Simulation summary

formula & symmetry & system & method & result \\
\hline
L10 FePt & P4/mmm & +1% biaxial strain in the (001) plane & PET-OMat-S (machine-learned potential) & elastic strain energy 3.115 meV/atom; half-trace of the in-plane stress tensor (compression negative) 3.623 GPa \\
orthorhombic MoFe$_{2}$B$_{4}$ & No. 71 & +2.25% biaxial strain in the (100) plane, other dimensions held & PET-OMat-S (machine-learned potential) & elastic strain energy 16.89 meV/atom; half-trace of the in-plane stress tensor (compression negative) 13.72 GPa \\
monoclinic In$_{2}$GaPAs$_{2}$ & No. 8 & +2% biaxial strain in the (001) plane, other dimensions held & SevenNet-l3i5 (machine-learned potential) & elastic strain energy 8.133 meV/atom; half-trace of the in-plane stress tensor (compression negative) 2.352 GPa \\
RhIrO4 & Cmmm & +0.8% uniaxial strain along [001] & MACE-MPA-0 (machine-learned potential) & elastic strain energy 0.755 meV/atom; uniaxial stress σ (positive in tension) 2.756 GPa \\
monoclinic CoPtPd$_{2}$Si$_{4}$ & No. 6 & +2% uniaxial strain along [010] & MACE-MPA-0 (machine-learned potential) & elastic strain energy 1.432 meV/atom; uniaxial stress σ (positive in tension) 1.630 GPa \\
orthorhombic Ba$_{4}$Ti$_{3}$O$_{10}$ & No. 64 & +2.4% uniaxial strain along [010] & DFT (PBEsol) & elastic strain energy 4.451 meV/atom; uniaxial stress σ (positive in tension) 4.489 GPa \\
TaN & P-62m & -3% biaxial strain in the (0001) plane & AM05 & elastic strain energy 46.70 meV/atom; half-trace of the in-plane stress tensor (compression negative) -23.14 GPa \\
orthorhombic In$_{3}$PAsSb & No. 44 & -0.75% biaxial strain in the (100) plane & PET-MAD-S 1.6 (machine-learned potential) & elastic strain energy 1.045 meV/atom; half-trace of the in-plane stress tensor (compression negative) -0.766 GPa \\
monoclinic Ga$_{8}$P$_{3}$As$_{3}$Sb$_{2}$ & No. 6 & +1.8% shear strain between [001] and [010] & DFT (r2SCAN) & elastic strain energy 0.860 meV/atom; shearing stress (τ) 0.658 GPa \\
monoclinic ordered AlSe$_{0.625}$S$_{0.375}$ & No. 6 & +2.4% biaxial strain in the (001) plane, other dimensions held & PET-OMat-S+D3(BJ) (machine-learned potential) & elastic strain energy 9.804 meV/atom; half-trace of the in-plane stress tensor (compression negative) 2.652 GPa \\
triclinic Mg$_{4}$SnGeSi$_{2}$N$_{8}$ & No. 1 & +1% uniaxial strain along [001] & MACE-MPA-0 (machine-learned potential) & elastic strain energy 0.719 meV/atom; uniaxial stress σ (positive in tension) 1.834 GPa \\
2H-PbI2 & P-3m1 & -1.2% biaxial strain in the (0001) plane & SevenNet-l3i5+D3(BJ) (machine-learned potential) & elastic strain energy 0.931 meV/atom; half-trace of the in-plane stress tensor (compression negative) -0.301 GPa \\